Calculated properties

[HSE06 hybrid DFT] SiO2 on (001) silicon (model 2), O atom (bonded to 2 Si at 1.61 to 1.65 Å with an angle of 149°; 3.4 Å from the defect's centre; 0.6 Å into the amorphous SiO2 from the interface) at a Si dangling bond (backed by three Si, a centre of the Pb family) (charge -1; 0.9 Å into the Si from the interface) in a stack (remark: one small model of the interface): O IAO charge (ground state) = -0.90 e
[HSE06 hybrid DFT] HfO2/SiO2 on Si(001) (model 2), O atom (bonded to 1 Si at 1.64 Å and 2 Hf at 2.23 to 2.28 Å; 0.7 Å into the amorphous HfO2 from the SiO2/HfO2 interface nearest the channel's lower face) in a stack (remark: one small model of the interface): O IAO charge (ground state) = -0.89 e